Q: What does rigid-ion Morse (force field) give for the zinc zirconium titanium oxide Zn2ZrTiO6 (#12) (remark: doubtful: the cell and its end members may not have kept one structure)?
A: The formation energy referenced to the C2/m phases of ZnZrO3 and ZnTiO3 is 7.834 meV atom⁻¹.